Computed values

| crystal | space group | system | theory | remark | result |
|---|---|---|---|---|---|
| nitrogen in-diffusion at the Al-terminated (001) surface of θ-CuAl₂ | - | N coverage 1.4 atoms/nm², from the most stable surface site to the most stable subsurface site up to 2.15 Å deep | BEEF-vdW on rescaled rev-vdW-DF2 geometries | not checked against measurements | overall barrier (without zero-point energy) 1.58 eV |
| H/O/TiN(111) with a full O layer on the next-layer N sites and an H:O ratio of 1:3, H sitting on O | - | reaction O-H* + SiMe2(NMe2)2 → O-SiMe2(NMe2)* + HNMe2 (SiMe2(NMe2)2 = bis(dimethylamino)dimethylsilane), simulation cell cross-section 0.93 nm² | rev-vdW-DF2//r2SCAN+rVV10 | not checked against measurements | reaction energy (from the separated reactants to the separated products) -0.93 eV |
| TiO₂ (rutile) | - | (100) film coherently strained to WO₂, space group C2 | DFT-PBEsol | not checked against measurements | strain energy relative to the stress-free cell 167.1 meV per formula unit; mean in-plane stress (positive if tensile) -8.6 GPa; strain imposed on the film's plane through the basal lattice constant (positive if tensile) 6.46 %; strain imposed on the film's plane through lattice constant c (positive if tensile) -5.80 % |
| reaction of MoO₂Cl₂ with CH₃OH to form MoO₂(CH₃O)Cl and HCl in the gas phase | - | - | transition-state theory with Eckart tunneling on PBE0-D3(BJ)//ωB97X-D3(BJ) | the same calculation in ωB97M-V missed its lab check on rates | log10 of the rate constant in cm³ molecule⁻¹ s⁻¹ (100 °C, high-pressure limit) -17.9; log10 of the rate constant in cm³ molecule⁻¹ s⁻¹ (200 °C, high-pressure limit) -17.2; log10 of the rate constant in cm³ molecule⁻¹ s⁻¹ (300 °C, high-pressure limit) -16.6; log10 of the rate constant in cm³ molecule⁻¹ s⁻¹ (400 °C, high-pressure limit) -16.2 |
| polar Pca2₁ phase of Hf₀.₅Zr₀.₅O₂ with 6.25 cat.% Ti | - | film orientation (001), -1% biaxial strain, Hf₁₅Zr₁₅Ti₂O₆₄ simulation cell, one quasi-random structure | DFT-PBEsol | not checked against measurements | lattice constant a 5.181 Å; lattice constant b 4.964 Å; lattice constant c 5.073 Å |
| Mn substitution for Ni at the coincidence-lattice interface between NiAl(110) and O-terminated α-quartz SiO₂(0001) | - | A = 1.74 nm² per solute, coincidence lattice of 15:8 surface meshes, azimuthal rotation 30°, SiO₂ strained by 2.9% and 0.8% | RPBE | not checked against measurements; an idealized interface, with no sites tried inside the SiO2; the partner has distorted | segregation energy from a substitutional site in bulk NiAl (negative if bound) (most stable site) -1.08 eV |
| a-Si:H supercell of composition H₁₂Si₁₀₈ (hydrogen atomic fraction 10%) | - | reaction Si-H + HF → Si-F + H2 of one molecule with one Si-H bond, at one 1.5 Å bond picked for a low product, with the attacked Si bonded to 1 H and 3 Si, and the leaving H to 1 Si | PBE0-D3(BJ) on r2SCAN+rVV10 geometries | barely checked against measurements; a learned potential made the glass; some cells of the glass have a lower form; probably about 0.2 eV too low, to judge by coupled cluster on molecules | transition-state energy (relative to the free gas and the empty glass) 1.31 eV |
| alpha-quartz silicon(IV) oxide | - | oxygen divacancy (V_O–V_O), energetically preferred configuration in each charge state | DFT (r2SCAN) | not checked against measurements | relaxation volume (charge 0) -19.2 Å³; slope of the formation energy with tensile biaxial strain in the (001) plane (charge 0) 69 meV/%; slope of the formation energy with tensile strain under uniaxial stress along [100] (charge 0, minimum over orientations) 1 meV/%; slope of the formation energy with tensile strain under uniaxial stress along [100] (charge 0, maximum over orientations) 50 meV/% |
| gas-phase reaction BiH2(iBu) → BiH + isobutane | - | - | ωB97M-V//PBE0-D3(BJ) | not checked against measurements; the products need a change of spin | activation enthalpy at 298 K (one step) 146.5 kJ/mol; Gibbs energy of activation at 298 K and 1 bar (one step) 147 kJ/mol; Gibbs energy of activation at 500 K and 1 bar (one step) 146 kJ/mol; Gibbs energy of activation at 700 K and 1 bar (one step) 146 kJ/mol |
| GaAs (gallium monoarsenide) | - | N diffusing interstitially, path: the lowest for long-range travel, charge 0 | DFT (r2SCAN) | - | migration barrier 1.20 eV |
| interstitial B at the (011) twin boundary in C54 TiSi2 | - | one solute atom per 1.13 nm², with a the shortest axis and c the longest | RPBE | not checked against measurements | segregation energy from an interstitial site in bulk TiSi2 (negative if bound) (most stable site) -0.10 eV |
| Al(Me-amd)Cl adsorbed on Al/Ir-terminated IrAl(110) | - | Me-amd: N,N'-dimethylacetamidinate | rev-vdW-DF2 | - | shortest bond from adsorbate Al to surface Ir 2.46 Å; shortest bond from adsorbate Al to surface Al 2.69 Å; shortest bond from adsorbate N to surface Ir 2.17 Å; shortest bond from adsorbate N to surface Al 2.06 Å; longest C-N bond length within the adsorbate 1.50 Å; C-C bond length within the adsorbate 1.51 Å |
| polar dissociation of an isolated AsHF molecule to AsH⁺ and F⁻ by electron impact | - | - | ωB97M-V//ωB97X-D3(BJ) | not checked against measurements | thermochemical threshold energy at 0 K 10.34 eV |
| HfSiO4 | I41/amd | vacancy of O next to interstitial H, charge 0, spin 1/2, about Cs symmetry, nucleus: H with 1 Si at 1.47 Å and 1 Hf at 2.33 Å, part of the defect, 2.8 Å from the atom with the most spin | PBEsol on HSE06 geometries | this charge is never the stable one | isotropic ¹H hyperfine coupling a -9.45 MHz; axial ¹H hyperfine coupling b (A∥ = a + 2b) 15.3 MHz; net spin on the atom (in its Voronoi cell) 0.200 electrons |
| diamond cubic Si | Fd-3m | Rh on Si's site, charge 0, spin 1/2, about C3v symmetry, nucleus: Si with 1 Rh at 2.30 Å and 3 Si at 2.35 to 2.39 Å, 3.9 Å from the atom with the most spin, mean of 3 alike | PBEsol on HSE06 geometries | sensitive to the k-mesh | net spin on the atom (in its Voronoi cell) 0.037 electrons |
| amorphous AlOF | - | reaction Al* + 3 F* + 2 Si(CH3)3(OCH3)(g) → Al vacancy + AlF(OCH3)2(g) + 2 SiF(CH3)3(g) at a top Al atom (originally bonded to 4 F and 2 O), in a rebuilt form of the surface, 1.39 nm² cell | ωB97M-V//r2SCAN+rVV10 | r2SCAN+rVV10 missed its lab check on which materials etch; one site of one small amorphous model | overall reaction energy per atom removed 5.33 eV |
| perovskite BaTiO3 with 4 Zr for Ti in 8 formula units | - | one quasi-random cell, stress-free, space group Cc | DFT (LDA) | not checked against measurements | calculated band gap 2.6 eV |
| IrH(CO)₂ on Ir(111) | - | - | rev-vdW-DF2 | this method missed its lab check | formation energy (against Ir(s), CH4(g), H2O(g) and H2(g)) 2.36 eV |
| 180° domain wall parallel to (112̄0) in Zn₀.₇₅₀Ca₀.₂₅₀O (wurtzite, P6_3mc) | - | armchair-type inversion domain boundary, one disorder realization with 240 sites | HSE06 on r2SCAN+rVV10 geometries | not checked against measurements | wall energy 138 mJ/m²; mean barrier for the wall to move one step, held flat 85 mJ/m² |
| Ge-Sn bond breaking by H2O in the water-solvated GeF₃-SnH₃ cluster model of GeSn | - | +3 explicit H2O, pure H2O, associative | PBE0-D3(BJ)/SMD//B3LYP-D4 | this method missed its lab check; in ωB97M-V/SMD it lies below a neighboring minimum, so is no barrier from that side | Gibbs energy of the first transition state relative to the separated reactants (2 Ge-O bonds form, 25 °C) 42.5 kJ/mol |
| H2O adsorbed on hydroxylated monoclinic ZrO2(-111), with 2.3 terminal OH, 2.3 bridging OH and 2.3 H2O per nm² | - | molecular adsorption, coverage 0.75 nm⁻² | r2SCAN+rVV10 | - | deformation energy of the surface 0.45 eV; deformation energy of the adsorbate 0.06 eV; interaction energy of the deformed adsorbate and surface -1.57 eV; nonlocal dispersion term of the adsorption energy -0.14 eV; zero-point energy change on adsorption 0.11 eV; highest harmonic wavenumber of the adsorbate 3739 cm-1 |
| SiMe2Cl2 adsorbed on bare CoSi2(111), ending in a Si-Co-Si trilayer | - | molecular adsorption, coverage 0.91 nm⁻² | r2SCAN+rVV10 | at best metastable, as a reacted form is lower in r2SCAN+rVV10 | shortest nonbonded distance from adsorbate Cl to surface Si 3.79 Å |
| bare Ge(100) in the p(2×2) buckled-dimer reconstruction | - | reaction PH3 → PH2* + H*, surface cell area 1.28 nm², p = 10 Pa | transition-state theory on r2SCAN+rVV10 | this method missed its lab check on sticking probabilities; a lower path may exist | Arrhenius activation energy of the reaction from the adsorbed state (250 °C) 0.51 eV; log10 of the prefactor of the reaction from the adsorbed state in s⁻¹ (250 °C) 12.2; log10 of the rate constant of the reaction from the adsorbed state in s⁻¹ (250 °C) 7.3; log10 of the reverse rate constant in s⁻¹ (250 °C) 3.7; log10 of the forward rate per site in s⁻¹, ignoring the reverse reaction (250 °C) 4.5 |
| substitutional fluorine impurity (F_O) in an amorphous oxide of In and Ga in the atomic ratio 3:1 | - | Fermi level at the conduction band edge, reference states ½F₂ and ½O₂, oxygen site with original nearest neighbors Ga (1.85 Å) and In (2.17, 2.31, 2.32 Å) | DD-PBE0 | a learned potential made the glass; not checked against measurements; one site in one model | formation energy (charge +1) -0.33 eV |